Compound	Symmetry	Functional	Heat of formation [eV per atom]
Li2AgCuBr4	Pmn21	r²SCAN+rVV10	-1.02
CeAl<sub>2</sub>AmO<sub>6</sub>	Imm2	r²SCAN+U	-3.54
Cs<sub>2</sub>(OH)Br	P2<sub>1</sub>/m	r²SCAN+rVV10	-1.68
Y<sub>6</sub>BiP<sub>3</sub>Se<sub>2</sub>	C2/m	r2SCAN meta-GGA	-1.84
LaRh<sub>2</sub>Al<sub>5</sub>	Immm	r2SCAN meta-GGA	-0.83
Cs<sub>2</sub>AgCuBr<sub>4</sub>Cl<sub>2</sub>	I4/mmm	r²SCAN+U+rVV10	-1.19
CoRh2Pt5	Fmmm	r2SCAN meta-GGA	-0.06
Cu2AlF6	Pnnm	r2SCAN meta-GGA	-2.55
V<sub>4</sub>WRu<sub>3</sub>	Pmmm	r2SCAN meta-GGA	-0.29
Mg<sub>2</sub>ZrPt	F-43m	r2SCAN meta-GGA	-0.62
InTiSe<sub>2</sub>	R-3m	r2SCAN meta-GGA	-0.98
C26H24Cd2N6O14	P-1	r²SCAN+rVV10	-0.38
AgSn2SbTe4	P2/m	r²SCAN+rVV10	-0.17
CoNi<sub>6</sub>Cu	P4/mmm	r2SCAN meta-GGA	0.02
RbH2PO2	Pnma	r2SCAN meta-GGA	-1.44
Sr4Nb3MoO12	Im-3m	r²SCAN+U	-3.09